Crystal; Space group; Case; Functional; Result
Bi2PS; R-3m; on the lattice of Bi2AsS; r2SCAN; "mean distance to the closest neighbouring atom 2.955 angstrom; mean P-site bond distance (CN = 6) 2.930 angstrom"
Zr3Ta3In2; I4mm; on the lattice of Ta3Nb3In2; r2SCAN; "mean distance to the closest neighbouring atom 2.865 angstrom; mean Zr-site bond distance (CN = 9) 2.929 angstrom"
Zr2SOH2Br2; Pm; +3.6% shear strain between [100] and [010]; r2SCAN+D3(BJ); "mean distance to the closest neighbouring atom 2.241 angstrom; minimum first-shell distance around S 2.553 angstrom; maximum distance from S to its first-shell neighbors 2.688 angstrom"
Au₆CuAl₂; C2/m; +3.6% biaxial strain in the (001) plane, other dimensions held; r2SCAN; "mean distance to the closest neighbouring atom 2.634 angstrom; minimum first-shell distance around Al 2.580 angstrom; maximum distance from Al to its first-shell neighbors 3.248 angstrom"
CdI2-type NiO₂; -; +1.6% uniaxial strain along [1-100], other dimensions held; HSE06+D3; "mean distance to the closest neighbouring atom 1.850 angstrom; minimum first-shell distance around Ni 1.850 angstrom; maximum distance from Ni to its first-shell neighbors 1.859 angstrom"
Ca₂Ag₈BiSb; P-4m2; +4.5% shear strain between [100] and [001]; r2SCAN; "mean distance to the closest neighbouring atom 2.933 angstrom; minimum first-shell distance around Bi 3.261 angstrom; maximum distance from Bi to its first-shell neighbors 3.551 angstrom"
Nb₈Co₄SnSb₃; Cm; -3.6% biaxial strain in the (100) plane, other dimensions held; r2SCAN; "mean distance to the closest neighbouring atom 2.493 angstrom; minimum first-shell distance around Sb 2.509 angstrom; maximum distance from Sb to its first-shell neighbors 2.893 angstrom"
Cd7Se3Te4; R3m; +3.6% shear strain between [1-100] and [0001]; r2SCAN; "mean distance to the closest neighbouring atom 2.727 angstrom; minimum first-shell distance around Te 2.797 angstrom; maximum distance from Te to its first-shell neighbors 2.840 angstrom"